crystal & system & method & remark & interatomic distance between bonded Mo and H atoms [Å] & shortest Mo–Mo bond length [Å] & d_max(Mo–Mo) [Å] & substrate–adsorbate bond distance d(Mo–Si) [Å] \\
\hline
bare Mo(110) slab & surface Mo atom (bonded to H and 10 Mo, and to Si of the adsorbate; level with the adsorbate-free surface's top heavy atom; one of 2 alike) beside the adsorbed product of the step SiH2Cl2 → SiH2Cl* + Cl*, surface coverage 0.89 nm⁻² & r²SCAN+rVV10 & the product may have lower forms & 1.85 & 2.70 & 3.18 & 2.50 \\